Computed values

Formula  Space group  System  Theory  Remark  Result
F6LiRbTe  P312  -  PBEsol+D3  without LO-TO splitting  top zone-centre optical mode 504 1/cm
MgPb4SeTe4  Imm2  on the lattice of MgHg4SeTe4  PET-OMat-S (machine-learned potential)  without LO-TO splitting  top zone-centre optical mode 419 1/cm
HgSSeZn  Cc  +1.2% uniaxial strain along [010]  HSE06 hybrid DFT  -  cell length a 8.234 Å; lattice constant b 8.328 Å; lattice constant c 7.004 Å; density 6.407 g/cc; average nearest-neighbor distance 2.440 Å; shortest Hg nearest-neighbour distance 2.572 Å
CdSe2Te2Zn3  Cm  -  HSE06 hybrid DFT  -  cell length a 15.79 Å; lattice constant b 4.260 Å; lattice constant c 7.396 Å; density 5.447 g/cc; average nearest-neighbor distance 2.540 Å; conventional unit cell angle β 117.8 deg